Simulation summary

## H-terminated Si(110) (one H per top Si atom) with 1.6 HCl per nm² adsorbed, cell area 1.25 nm²
RPBE//r2SCAN+rVV10 results
remark: a rebuilt layer, which a real surface needn't reach; r2SCAN+rVV10 missed its lab check on level shifts
vacuum level shift relative to the unmodified surface, referenced to the electrostatic potential deep in the slab: 0.33 eV

## hydroxylated monoclinic HfO2(001), with 7.6 bridging OH per nm², after replacing 0.9 OH per nm² by F, cell area 1.05 nm²
RPBE//r2SCAN+rVV10 results
vacuum level shift relative to the unmodified surface, referenced to the electrostatic potential deep in the slab: 0.15 eV

## hydroxylated anatase TiO2(001) with a terminal OH coverage of 4.7 per nm², in which 0.8 OH per nm² have been replaced by F, cell area 1.28 nm²
HSE06//r2SCAN+rVV10 results
vacuum level shift relative to the unmodified surface, referenced to the electrostatic potential deep in the slab: 0.32 eV

## reconstructed, initially bare β-Ga2O3(010) surface with 2.9 HF/nm² adsorbed, cell area 1.37 nm²
RPBE//r2SCAN+rVV10 results
remark: a rebuilt layer, which a real surface needn't reach
vacuum level shift relative to the unmodified surface, referenced to the electrostatic potential deep in the slab: -1.28 eV

## rearranged amorphous SiO2 with free OH groups after adsorption of 4.1 HF/nm², cell area 1.45 nm²
r2SCAN+rVV10 results
remark: a rebuilt layer, which a real surface needn't reach; one patch of a glass that a learned potential made
vacuum level shift relative to the unmodified surface, referenced to the electrostatic potential deep in the slab: 0.15 eV

## Si0.5Ge0.5(100)-(2×1) surface with one H on each dimer atom, after Br has replaced 4.9 H per nm², cell area 1.23 nm²
r2SCAN+rVV10 results
remark: one random arrangement of the alloy; this method missed its lab check on level shifts
vacuum level shift relative to the unmodified surface, referenced to the electrostatic potential deep in the slab: 0.87 eV

## 4H-SiC(0001), with one H on each top Si atom, after adsorbing 4.1 H per nm², cell area 0.98 nm²
RPBE//r2SCAN+rVV10 results
remark: a rebuilt layer, which a real surface needn't reach; on the hexagonally stacked one of this polytype's two terraces; r2SCAN+rVV10 missed its lab check on level shifts
vacuum level shift relative to the unmodified surface, referenced to the electrostatic potential deep in the slab: -0.47 eV

## initially bare monoclinic ZrO2(-111), after adsorbing 6.8 HCl per nm², 1.33 nm² cell
rev-vdW-DF2//r2SCAN+rVV10 results
remark: a rebuilt layer, which a real surface needn't reach
vacuum level shift relative to the unmodified surface, referenced to the electrostatic potential deep in the slab: 1.46 eV

## GaN(0001) surface with 3/4 ML NH2 and 1/4 ML NH3 atop Ga, after substitution of F for 8.6 NH2 per nm², cell area 1.05 nm²
rev-vdW-DF2//r2SCAN+rVV10 results
remark: the polar slab has an unscreened field
vacuum level shift relative to the unmodified surface, referenced to the electrostatic potential deep in the slab: 1.93 eV

## MgO(100), initially unterminated, after 0.7 O/nm² were exchanged for 2 F each, cell area 1.41 nm²
rev-vdW-DF2//r2SCAN+rVV10 results
vacuum level shift relative to the unmodified surface, referenced to the electrostatic potential deep in the slab: 0.40 eV

## fluorinated wurtzite ZnO(0001), with 5.6 bridging F per nm², after adsorbing 7.4 HF per nm², 1.08 nm² cell
RPBE//r2SCAN+rVV10 results
remark: a rebuilt layer, which a real surface needn't reach; the polar slab has an unscreened field
vacuum level shift relative to the unmodified surface, referenced to the electrostatic potential deep in the slab: -0.31 eV

## hydroxylated (111) surface of bixbyite In2O3 with 3.4 bridging OH groups per nm², following adsorption of 3.4 HCl per nm², cell area 1.78 nm²
HSE06//r2SCAN+rVV10 results
remark: a rebuilt layer, which a real surface needn't reach
vacuum level shift relative to the unmodified surface, referenced to the electrostatic potential deep in the slab: 1.63 eV

## HCl-adsorbed AlN(10-10) (surface density 1.1 HCl nm⁻², no preadsorbed species), cell area 0.93 nm²
rev-vdW-DF2//r2SCAN+rVV10 results
vacuum level shift relative to the unmodified surface, referenced to the electrostatic potential deep in the slab: 0.53 eV

## β-Si3N4(10-10) with 2.3 HCl/nm² adsorbed on the bare surface, cell area 1.32 nm²
rev-vdW-DF2//r2SCAN+rVV10 results
remark: a rebuilt layer, which a real surface needn't reach
vacuum level shift relative to the unmodified surface, referenced to the electrostatic potential deep in the slab: -0.41 eV

## initially bare GaAs(110), after adsorbing 13.3 Cl per nm², 1.35 nm² cell
r2SCAN+rVV10 results
remark: a rebuilt layer, which a real surface needn't reach; this method missed its lab check on level shifts
vacuum level shift relative to the unmodified surface, referenced to the electrostatic potential deep in the slab: 1.93 eV

## initially bare amorphous Al2O3 slab with 0.9 O/nm² removed and 2 F added in place of each, cell area 1.11 nm²
RPBE//r2SCAN+rVV10 results
remark: a rebuilt layer, which a real surface needn't reach; one patch of a glass that a learned potential made; the slab may be too thin
vacuum level shift relative to the unmodified surface, referenced to the electrostatic potential deep in the slab: -0.08 eV